{"compound": "double perovskite La₂ZnIrO₆", "system": "(11-3)-oriented surface, outermost layer O, subsurface 3 O, from the bulk band edges", "method": "r2SCAN", "E_vac − E_CBM [eV]": 4.3}
{"compound": "monoclinic Ca₂ScMoO₆", "space_group": "P2₁/c, no. 14", "system": "(10-1)-oriented surface, outermost layer O, subsurface O and O, from the bulk band edges", "method": "HSE06", "valence band maximum below the vacuum level [eV]": 4.4}
{"compound": "CuAu-ordered GaAlAs2", "space_group": "P-4m2", "system": "As vacancy", "method": "HSE06", "zero-phonon line (ZPL) for hole capture at q = 0 [eV]": 1.12, "structural relaxation energy after a defect of charge 0 captures a hole [eV]": 0.42, "avg. phonon energy (h⁺ capture at q = 0) [meV]": 21, "lower-bound estimate of the Huang–Rhys parameter S for hole trapping in charge state 0": 20.1, "classical hole capture barrier from the configuration coordinate diagram (initial charge 0) [eV]": 0.29, "Eem (radiative h⁺ capture, initial charge 0) [eV]": 0.70}
{"compound": "monoclinic K₃BP₂", "space_group": "C2/c, no. 15", "system": "(11-1)-oriented surface, outermost layer K, subsurface P", "method": "r2SCAN+rVV10", "surface energy per unit area [J/m^2]": 0.3}
{"compound": "L12-ordered CrPt₃", "system": "(110)-oriented surface, outermost layer CrPt, subsurface 2 Pt and, on the other side, outermost layer 2 Pt, subsurface CrPt", "method": "r2SCAN", "mean E_surf [J/m^2]": 2.18, "mean tensile surface stress averaged over in-plane directions [N/m]": 1.5}
{"compound": "baddeleyite (ZrO₂)", "system": "substitutional platinum on the zirconium site", "method": "r2SCAN with HSE06 band edges", "(0/2-) thermodynamic transition level above the valence band edge [eV]": 2.93, "(0/2-) thermodynamic transition level below the conduction band edge [eV]": 2.27, "(2-/4-) thermodynamic transition level above the valence band edge [eV]": 4.45, "(2-/4-) thermodynamic transition level below the conduction band edge [eV]": 0.76}
{"compound": "Ta2PdTe7", "space_group": "C2/m", "method": "r2SCAN+rVV10", "formation energy from the elements [eV/atom]": -0.4}
{"compound": "Pd0.25Ir0.75Si", "space_group": "Pnma", "system": "random alloy", "method": "r2SCAN", "mean atomic volume [A^3/atom]": 14}
{"compound": "orthorhombic KCuZrSe₃", "space_group": "Cmcm, no. 63", "system": "substitutional nitrogen on the selenium site, 8f (0, 0.38, 0.55)", "method": "DD-RSH-CAM", "acceptor ionization energy (0/1-) [eV]": 0.00, "(0/1-) thermodynamic transition level below the conduction band edge [eV]": 1.26}
{"compound": "thortveitite-type Mn₂V₂O₇", "system": "(110)-oriented surface, outermost layer O, subsurface O and Mn, from the bulk band edges", "method": "r2SCAN+U", "valence band maximum below the vacuum level [eV]": 6.2, "lab value": "Mn2V2O7 (phase not stated): ionisation energy 5.5 eV (film, UPS)"}
{"compound": "orthorhombic RhSn₂", "space_group": "Cmce, no. 64", "system": "(110)-oriented surface, outermost layer Sn, subsurface Rh", "method": "r2SCAN", "outward relaxation of surface Sn atoms relative to the slab center [Å]": -0.01}
{"compound": "trigonal CsNO₃", "system": "(10-10)-oriented surface, outermost layer O, subsurface O and O, from the bulk band edges", "method": "r2SCAN", "E_vac − E_CBM [eV]": 2.2}
{"compound": "V2NiRh3", "space_group": "Cmmm", "system": "(110) surface, ending in half a plane of Ni over Rh", "method": "r2SCAN", "electron work function [eV]": 4.5}
{"compound": "InGaAs₂", "system": "diffusion of interstitial tungsten, ordered zinc-blende, q=+2, unpaired electrons: 2", "method": "r2SCAN", "remark": "The search reached its limit of time before it had tried every likely hop, so a lower path is likelier than usual; If the spin changes on the way, to 4 unpaired electrons, the barrier in HSE06 could be as low as 0.90 eV", "migration energy barrier Em within the (0 0 1) plane [eV]": 1.10}
{"compound": "akimotoite (MgSiO3)", "space_group": "R-3", "system": "O vacancy, in the growth that favours it most", "method": "r2SCAN with HSE06 band edges", "defect formation energy of the +2 charge state for EF at the valence band edge [eV]": -5.61, "defect formation energy of the +1 charge state for EF at the valence band edge [eV]": -1.73, "defect formation energy of the 0 charge state for EF at the valence band edge [eV]": 2.48, "defect formation energy of the -1 charge state for EF at the valence band edge [eV]": 10.05, "defect formation energy of the -2 charge state for EF at the valence band edge [eV]": 18.05}
{"compound": "orthorhombic NaCuTiS₃", "space_group": "Pnma, no. 62", "system": "substitutional magnesium on the copper site", "method": "r2SCAN with HSE06 band edges", "no. of unpaired electrons for defect charge +1": 0.00, "no. of unpaired electrons for defect charge 0": 1}
{"compound": "Cu2TcCl6", "space_group": "R-3", "method": "r2SCAN+rVV10", "theoretical Eg (monolayer) [eV]": 0.86, "theoretical Eg,dir (monolayer) [eV]": 0.89}
{"compound": "CaF2", "space_group": "Fm-3m", "system": "La on Ca's site next to Na on Ca's site", "method": "HSE06", "remark": "the host may rearrange around La_Ca–Na_Ca(-2)", "(1-/2-) thermodynamic transition level above the valence band edge [eV]": 9.14, "(1-/2-) thermodynamic transition level below the conduction band edge [eV]": 0.31}
{"compound": "triclinic Na₂H₄Te₂O₇", "space_group": "P-1, no. 2", "system": "(001)-oriented surface, outermost layer NaO, subsurface O, from the bulk band edges", "method": "HSE06", "E_vac − E_CBM [eV]": 1.5}
{"compound": "hexagonal BaZn(BO₃)F", "space_group": "P-6, no. 174", "system": "substitutional holmium on the barium site", "method": "HSE06", "remark": "4f levels left out", "(1+/1-) thermodynamic transition level above the valence band edge [eV]": 4.63, "(1+/1-) thermodynamic transition level below the conduction band edge [eV]": 0.84}
{"compound": "Mg2Mo3O8", "space_group": "P63mc", "system": "Nb on Mo's site", "method": "r2SCAN with HSE06 band edges", "photoluminescence linewidth at 300 K for recombination of a valence-band hole with the defect in charge state -1 [eV]": 0.51}
{"compound": "olivine-type Mg₂SnS₄", "system": "tin-on-magnesium antisite defect, at (0, 0, 0), Wyckoff 4a", "method": "r2SCAN with HSE06 band edges", "remark": "further charges may be stable", "zero-phonon line for electron capture in charge state +2 [eV]": 1.71, "relaxation energy for electron capture in charge state +2 [eV]": 0.52, "avg. phonon energy (e⁻ capture at q = +2) [meV]": 35, "lower-bound estimate of the Huang–Rhys parameter S for electron trapping in charge state +2": 15.1, "classical CC-diagram barrier to nonradiative electron trapping by a defect of charge +2 [eV]": 0.68, "PL band maximum ħω_max for radiative capture of a CBM electron in charge state +2 [eV]": 1.19}
{"compound": "LiNbO3-type LiTaO₃", "system": "lithium vacancy", "method": "HSE06", "remark": "further charges may be stable", "(2+/1+) thermodynamic transition level above the valence band edge [eV]": 0.81, "(2+/1+) thermodynamic transition level below the conduction band edge [eV]": 4.59, "(1+/1-) thermodynamic transition level above the valence band edge [eV]": 0.87, "(1+/1-) thermodynamic transition level below the conduction band edge [eV]": 4.54}
{"compound": "monoclinic Be₂Sn₂As₃P", "space_group": "C2, no. 5", "system": "substitutional chromium on the tin site", "method": "r2SCAN with HSE06 band edges", "PL FWHM (300 K, electron capture, initial charge 0) [eV]": 0.25}
{"compound": "orthorhombic Ru₃Al₂B₂", "space_group": "Cmmm, no. 65", "system": "(111)-oriented surface, outermost layer B, subsurface Ru", "method": "r2SCAN", "outward relaxation of surface B atoms relative to the slab center [Å]": -0.10}
{"compound": "Ba8V7O22", "space_group": "C2/m", "system": "(001) surface, ending in Ba over O", "method": "r2SCAN+U", "remark": "The ionisation energy lies outside the usual range, so it may be wrong", "magnetic moment within the atomic spheres of the uppermost V atoms [μB]": 0.00}
{"compound": "NaI", "system": "sodium vacancy diffusion, rock-salt, q=-1", "method": "RPA+ on HSE06's orbitals", "migration barrier for the shortest hop (4.57 Å) [eV]": 0.53}
{"compound": "trigonal CaAt₂", "space_group": "P-3m1, no. 164", "method": "r2SCAN+rVV10", "monolayer electron affinity χ [eV]": 2.54, "layer height h from lowest to highest nucleus [Å]": 3.74, "strain ε of the layer when freed from the bulk [%]": 0.0, "bulk layer spacing d [Å]": 7.21, "closest interlayer contact distance [Å]": 4.35}
{"compound": "In7AlP8", "space_group": "F-43m", "system": "In on Al's site, in the growth that favours it most", "method": "r2SCAN+rVV10 with HSE06 band edges", "remark": "Its formation energy is below zero at every Fermi level, so either the crystal takes up this defect in bulk, or a competing phase that would limit it isn't listed", "defect formation energy of the 0 charge state for EF at the valence band edge [eV]": -0.19}
{"compound": "hexagonal SrCuBi", "space_group": "P6₃/mmc, no. 194", "system": "P as a dilute alloying solute", "method": "r2SCAN+rVV10", "remark": "it replaces Bi", "E_sol at the solubility limit [eV]": 0.22, "misfit volume ΔV [Å³ per solute atom]": -21.0}
{"compound": "cubic AuInCr₄S₈", "space_group": "F-43m, no. 216", "system": "(311)-oriented surface, outermost layer a half-occupied layer of S, subsurface S, S and In", "method": "r2SCAN", "electron work function [eV]": 4.9}
{"compound": "L12 TiPt3", "space_group": "Pm-3m", "system": "(110) surface, ending in half a plane of Pt over TiPt", "method": "r2SCAN", "surface energy per unit area [J/m^2]": 2.4}